Crystal	Symmetry	System	Method	Remark	Result
α-cristobalite SiO2(101) with 4.9 NH2 per 100 Å²	-	etch step (*O)3Si(NH2) + HF(g) → (*O)2SiF(NH2) + *OH (HF breaking the Si-O back bond, with a neighbouring group of the surface as the proton's relay), 1.63 nm² cell	HSE06-D3(BJ)//r²SCAN+rVV10 with a ωB97M-V cluster correction	r2SCAN+rVV10 missed its lab check on barriers; the surface is metastable, as it has a lower form	E_act (adsorbed reactants → TS) 1.41 eV; transition-state energy relative to the separated reactants 0.71 eV; activation energy of the reverse reaction 0.94 eV
reaction Al(CH3)2(Cp)* → Al(CH3)(Cp)* + CH3* on Al/Cu-terminated η2-CuAl(001) (axes b < c < a)	-	-	rev-vdW-DF2	-	length of the breaking Al-C bond in the transition state 2.67 Å; magnitude of the TS imaginary frequency with the slab atoms held fixed 38 cm⁻¹; transition-state net Bader charge of the adsorbate -0.38 e; ΔZPE‡ (forward) 0.00 eV
second intermediate in the aqueous cleavage of the Si-N bond of Si(NH2)2(OH)-NHSiH3 (a cluster model of silicon nitride) by acid hydrolysis with H3O⁺	-	4 further explicit waters, etchant at 1 mol/L, associative path; at this point: adduct	ωB97M-V/SMD//B3LYP-D4	-	Wiberg bond order between the central Si and the leaving N 0.76; IAO atomic charge at the Si centre 1.76 e; charge of the departing N atom in the intrinsic atomic orbital basis -1.18 e
hydroxylated (0001) slab of wurtzite ZnO (bridging OH: 5.6 nm⁻²)	-	surface Zn atom (bonded to 4 O; 1.3 Å below the adsorbate-free surface's top heavy atom; one of 2 alike) beside intact adsorbed Cl2, coverage 0.92 per nm²	HSE06 ΔSCF on r²SCAN+rVV10 geometries	its lab check passed, but had no case like this; the slab has an unscreened polarization field; partly dissociated, with a bond stretched by over 18%; the slab's own field lowers the top's lines by roughly 0.2 eV against the substrate's; its calibration, in a metal, may not carry over; at best metastable, as a reacted form is lower; a bond of the surface opens	binding energy E_b of the zinc 2p3/2 level with respect to the vacuum level of the surface without adsorbates (calibrated to one measured line) 1024.77 eV
pristine InAs (110) facet	-	Zn atom (in C2H5Zn; bonded to C, and to As of the surface) of the adsorbed product of the step ZnEt2 → ZnEt* + Et*, coverage 0.64 per nm²	r²SCAN+rVV10	the product may have lower forms	r(Zn-C) 1.94 Å; distance from adsorbate Zn to the bonded surface As atom 2.33 Å; height h above the top non-H atom of the adsorbate-free slab 0.9 Å
pristine TiN (100) facet	-	C atom (in C2H6N; bonded to 3 H and N; C-N 1.45 Å) of the adsorbed product of the step Hf(NMe2)3* → Hf(NMe2)2* + NMe2* (earlier: Hf(NMe2)4 dissociates at its bond to NMe2), coverage 0.86 per nm²	RPBE ΔSCF on r²SCAN+rVV10 geometries	not checked against measurements; the program warned about the relaxation's electronic state; the product may have lower forms; the hole is probably overscreened in this small cell	core-level C 1s binding-energy shift (relative to C bonded to 3 H and N in gaseous Hf(NMe2)4, a mean over 8 such atoms, after adding the adsorbate-free surface's work function) -2.94 eV
Al1 N1	-	carbon-on-aluminum substitution (C_Al), charge 0, Cs symmetry, local vibrational mode: the 3rd highest of 3, mostly of atoms other than the defect's C, in a phonon gap	HSE06 at r²SCAN's lattice	its lab check passed, but had no case like this	harmonic vibrational frequency 596 cm⁻¹
Si nitride Si-N bond cleavage by OH⁻ (SiF3-N(SiH3)2 cluster, aqueous phase)	-	no further explicit waters, etchant at 1 mol/L, associative path	ωB97M-V/C-PCM//B3LYP-D4	this method missed its lab check; the change with temperature is unreliable; with so few waters the barrier may be far off; ωB97M-V's Si-N barriers are far below those from measured etch rates	base-10 logarithm of the per-bond Eyring rate in s⁻¹ at 80 °C and an etchant concentration of 1 mol L⁻¹ -1.3
AlH(CH3)2 on NiAl(110) with mixed Al/Ni termination and an iPr-dad precoverage of 1.2 per nm²	-	1.64 nm² cell, iPr-dad: 1,4-diisopropyl-1,4-diazabutadiene	rev-vdW-DF2	this method missed its lab check on clean surfaces	energy of adsorption (negative = exothermic) -1.84 eV
amorphous 1:3:6 indium-gallium-zinc oxide	-	O atom (bonded to 1 In, 2 Ga and 1 Zn; 3.91 Å from the defect) at interstitial H (charge +1; as a hydroxyl; nearest metals Ga at 2.2 Å, Zn at 2.3 Å, Zn at 2.3 Å, Zn at 2.7 Å and Zn at 2.8 Å)	r2SCAN	not checked against measurements; a learned potential made the glass; includes a lasting rearrangement of the glass; without the cell's charged background, about 0.2 eV higher per unit of positive charge; with the core hole its sign may differ	initial-state O 1s core-level binding energy shift relative to the O average in the defect-free film -0.10 eV; defect-induced initial-state shift in the O 1s binding energy of the same atom -0.08 eV
insertion channel of the gas-phase SiHCl + Al(CH3)3 reaction leading to Al(SiHClCH3)(CH3)2	-	-	r²SCAN-D4//ωB97X-D3(BJ)	an atom bridges the metal and another atom in the product	ΔH_rxn at 298 K -209.3 kJ/mol
fourth transition state in the aqueous cleavage of the Ga-O bond of Ga(OH)2(H2O)-OSi(OH)3 (a cluster model of a silicate of Ga) by H3PO4	-	3 further explicit waters, etchant at 1 mol/L, a path on which the metal first binds the new group; at this point: Ga-O breaks	ωB97M-V/SMD//B3LYP-D4	-	Wiberg bond order between the central Ga and the leaving O 0.10; IAO atomic charge at the Ga centre 1.38 e; charge of the departing O atom in the intrinsic atomic orbital basis -0.90 e
H_i point defect near the interface of a-HfO2 on a-In2O3	-	2.3 Å into the amorphous In2O3 from interface 1, bonded to 1 O at charge +1, bonded to 2 In at charge -1	HSE06	one site in one model	net spin magnetic moment in charge state +1 0.00 Bohr magnetons; nearest-neighbor distance of the H atom, to O, charge state +1 0.972 Å; intrinsic atomic orbital (IAO) partial charge of H in charge state +1 0.38 e
the aqueous oxidation of the Ge-H bond of Ge(GeH3)3-H (a cluster model of germanium) by H2O2 with F⁻	-	3 further explicit waters, etchant at 1 mol/L, its parts already together, one-step oxidation	LC-ωPBE-D3(BJ)/SMD//B3LYP-D4	this method missed its lab check; the change with temperature is unreliable; B3LYP-D4 and ωB97M-V disagree, so the saddle may be misplaced; ωB97M-V's barriers for Ge and SiGe are far above those from measured etch rates	common logarithm of the transition-state theory (TST) rate per bond per second with 1 molar pre-associated etchant at 80 °C -14.9
monoclinic HfO2	P21/c	interstitial iridium atom (Ir_i), charge +2, spin 1/2, about Ci symmetry, nucleus: O with 4 Hf at 2.19 to 2.28 Å, 2.64 Å from the atom with the most spin, mean of 2 alike	r²SCAN on HSE06 geometries	in a test radical the isotropic part was over 25% off the all-electron value	¹⁷O isotropic hyperfine coupling constant -54.6 MHz; electron–nuclear dipolar coupling constant T for ¹⁷O (A∥ = A_iso + 2T) -14.4 MHz
Mg_Al–O_N complex at the 180° domain wall lying in the (10-10) plane of wurtzite AlN	-	the zigzag inversion boundary IDB*, charge 0, defect at (0.333, 0.667, 0) and (-0.333, 0.333, 0) of the non-polar parent's cell, one defect per 185 Å² of wall, wall moving held flat	PBEsol on r²SCAN+rVV10 geometries	not checked against measurements	largest overall uphill energy for the domain wall to get past the defect, easier of the two directions 5.808 eV; overall barrier to wall passage through the defect, higher-barrier direction 5.808 eV; pristine-wall migration barrier for the same area of wall 5.594 eV